PBEsol run on tetragonal BaMgGa (P4/nmm, No. 129) finished: elastic modulus C33 = 33.85 GPa, elastic modulus C44 = 13.90 GPa, free-carrier plasma energy averaged over all directions = 2.990 eV, in-plane Drude plasma frequency = 3.573 eV, free-carrier plasma energy in the c direction = 1.137 eV, direction-averaged ρλ = 19.71 10⁻¹⁶ Ω m²
PBEsol run on hexagonal HfNiGe (P6₃mc, No. 186) finished: elastic modulus C33 = 245.2 GPa, elastic modulus C44 = 107.0 GPa, free-carrier plasma energy averaged over all directions = 2.007 eV, in-plane Drude plasma frequency = 2.203 eV, free-carrier plasma energy in the c direction = 1.542 eV, direction-averaged ρλ = 41.69 10⁻¹⁶ Ω m²
PBEsol run on trigonal CuAsTe (P3̄m1, No. 164) finished: elastic modulus C33 = 103.4 GPa, elastic modulus C44 = 21.23 GPa, ν (Hill average) = 0.377, isotropic aggregate V_P = 3.853 km/s, polycrystalline shear wave velocity = 1.715 km/s, θ_D from elastic constants = 198.5 K
PBEsol run on ScNb2Al4 (I4/mmm) finished: elastic modulus C33 = 204.1 GPa, elastic modulus C44 = 85.16 GPa, ν (Hill average) = 0.231, isotropic aggregate V_P = 7.068 km/s, polycrystalline shear wave velocity = 4.179 km/s, θ_D from elastic constants = 530.5 K
PBEsol run on tetragonal Au₂PSe₄ (I4̄2m, No. 121) finished: elastic modulus C33 = 57.55 GPa, elastic modulus C44 = 11.64 GPa, ν (Hill average) = 0.397, isotropic aggregate V_P = 2.470 km/s, polycrystalline shear wave velocity = 1.020 km/s, θ_D from elastic constants = 118.7 K